Simulation summary

1. methylated amorphous SiO₂ with 2.8 Si-CH₃/nm² and 1.4 OH/nm² (model of SiOCH), bis(ethylcyclopentadienyl)ruthenium adsorbed on a full inhibitor layer of butyltrihydroxysilane (bound by Si(nBu)(OH)3 → SiC4H11O3* + H*; 2.8 per nm²), less one molecule per cell,, supercell area 1.45 nm², p_gas = 10 Pa: transition-state theory on rev-vdW-DF2//r²SCAN+rVV10 (remark: not checked against measurements; one patch of a glass that a learned potential made; the slab may have a lower form; with estimated vibrations) log10 of the equilibrium fractional coverage by the intact molecule at 250 °C, ignoring reactions -7.4
2. clean (110) surface of tungsten, (cyclopentadienyl)tris(dimethylamido)hafnium adsorbed on a full inhibitor layer of trimethoxy(propyl)silane (bound by Si(nPr)(OMe)3 → SiC5H13O2* + CH2O* + ½ H2; 2.0 per nm²), supercell area 1.48 nm², p_gas = 10 Pa: transition-state theory on optB88-vdW//r²SCAN+rVV10 (remark: not checked against measurements; with estimated vibrations) log10 of the equilibrium fractional coverage by the intact molecule at 250 °C, ignoring reactions -4.9
3. amorphous HfO₂ film surface with an areal OH density of 6.7/nm², tetrakis(dimethylamido)hafnium adsorbed on a full inhibitor layer of hexamethyldisilazane (bound by SiMe3(NHSiMe3) + H* → SiC3H9* + SiC3H11N; 2.5 per nm²), less one molecule per cell,, supercell area 1.19 nm², p_gas = 10 Pa: transition-state theory on optB88-vdW//r²SCAN+rVV10 (remark: not checked against measurements; one patch of a glass that a learned potential made; with estimated vibrations) log10 of the equilibrium fractional coverage by the intact molecule at 250 °C, ignoring reactions -3.3
4. clean TiN(100), bis(ethylcyclopentadienyl)ruthenium adsorbed on a full inhibitor layer of CF3COOH (bound by CF3COOH → C2O2F3* + ½ H2; 5.6 per nm²), supercell area 1.78 nm², p_gas = 10 Pa: transition-state theory on r²SCAN+rVV10 (remark: not checked against measurements; with estimated vibrations) log10 of the equilibrium fractional coverage by the intact molecule at 250 °C, ignoring reactions -8.1
5. β-Si3N4(0001) with 6.0 OH and 6.0 NH per nm², MoO2Cl2 adsorbed on a full inhibitor layer of (dimethylamino)trimethylsilane (bound by SiMe3(NMe2) + H* → SiC3H9* + C2H7N; 2.0 per nm²), 1.50 nm² cell, gas at 10 Pa: transition-state theory on optB88-vdW//r²SCAN+rVV10 (remark: not checked against measurements; the slab has a lower form; with estimated vibrations) log10 of the equilibrium fractional coverage by the intact molecule at 400 °C, ignoring reactions -9.9
6. amorphous Al2O3 with 7.2 OH per nm², MoO2Cl2 adsorbed on a full inhibitor layer of butylamine (bound by BuNH2 + OH* → C4H10N* + H2O; 3.6 per nm²), 1.11 nm² cell, gas at 10 Pa: transition-state theory on rev-vdW-DF2//r²SCAN+rVV10 (remark: not checked against measurements; one patch of a glass that a learned potential made; the slab has a lower form; with estimated vibrations) log10 of the equilibrium fractional coverage by the intact molecule at 400 °C, ignoring reactions -7.9
7. amorphous TiO2 with 4.1 OH per nm², HfCl4 adsorbed on a full inhibitor layer of aniline (bound by aniline + OH* → C6H6N* + H2O; 2.7 per nm²), less one molecule per cell,, 1.46 nm² cell, gas at 10 Pa: transition-state theory on r²SCAN+rVV10 (remark: not checked against measurements; one patch of a glass that a learned potential made; with estimated vibrations) log10 of the equilibrium fractional coverage by the intact molecule at 250 °C, ignoring reactions 0.0
8. clean (110) surface of molybdenum, bis(tert-butylimido)bis(dimethylamido)molybdenum adsorbed on a full inhibitor layer of bis(dimethylamino)dimethylsilane (bound by SiMe2(NMe2)2 → SiC6H17N2* + ½ H2; 2.0 per nm²), less one molecule per cell,, supercell area 1.54 nm², p_gas = 10 Pa: transition-state theory on optB88-vdW//r²SCAN+rVV10 (remark: not checked against measurements; the inhibitors move aside, over an unknown barrier; with estimated vibrations) log10 of the equilibrium fractional coverage by the intact molecule at 250 °C, ignoring reactions -4.0
9. bare Ru(0001), bis(cyclopentadienyl)ruthenium adsorbed on a full inhibitor layer of 3-hexyne (bound by hexyne → C6H9* + ½ H2; 3.2 per nm²), 1.57 nm² cell, gas at 10 Pa: transition-state theory on optB88-vdW//r²SCAN+rVV10 (remark: not checked against measurements; with estimated vibrations) log10 of the equilibrium fractional coverage by the intact molecule at 250 °C, ignoring reactions -5.6
10. silicon (100) surface, 2×1 dimer reconstruction, with one chlorine atom on each dimer atom, GeCl4 adsorbed, supercell area 1.18 nm², p_gas = 10 Pa: transition-state theory on optB88-vdW//r²SCAN+rVV10 (remark: not checked against measurements) log10 of the equilibrium fractional coverage by the intact molecule at 250 °C, ignoring reactions -8.8
11. clean (111) surface of copper, tetrakis(dimethylamido)hafnium adsorbed on a full inhibitor layer of butyl(dimethylamino)dimethylsilane (bound by SiMe2(nBu)(NMe2) → SiC8H20N* + ½ H2; 1.3 per nm²), supercell area 1.48 nm², p_gas = 10 Pa: transition-state theory on r²SCAN+rVV10 (remark: not checked against measurements; with estimated vibrations) log10 of the equilibrium fractional coverage by the intact molecule at 250 °C, ignoring reactions -7.6
12. Cu₂O(100) surface bearing 5.6 bridging OH groups per nm², representing the native oxide of copper, tricarbonyl(trimethylenemethane)ruthenium adsorbed on a full inhibitor layer of acetic acid (bound by AcOH + OH* → C2H3O2* + H2O; 5.6 per nm²), less one molecule per cell,, supercell area 1.43 nm², p_gas = 10 Pa: transition-state theory on r²SCAN+rVV10 (remark: not checked against measurements; with estimated vibrations) log10 of the equilibrium fractional coverage by the intact molecule at 250 °C, ignoring reactions -7.7